When the (0001) surface plane of Hf5Ta3N12 (space group #148) is calculated with r²SCAN, the WF is 5.7 eV.